Simulation summary

[DFT-HSE06] rhombohedral Au3 Bi1 Se3 in R3c: theoretical least direct gap = 1.43 eV